Computed values

crystal  symmetry  functional  result
La6SiP2Te3  C2/m  r2SCAN+rVV10  band centre from the Fermi level (filled shells, P 3p) -2.55 eV; electrons per atom (filled shells, Te 5s) 1.6; band centre from the Fermi level (filled shells, Te 5s) -11.73 eV; electrons per atom (filled shells, Te 5p) 4.4; band centre from the Fermi level (filled shells, Te 5p) -3.45 eV
PdTlTe  C2/m  r2SCAN+rVV10  band centre from the Fermi level (filled shells, Te 5s) -11.53 eV; electrons per atom (filled shells, Te 5p) 4.2; band centre from the Fermi level (filled shells, Te 5p) -3.02 eV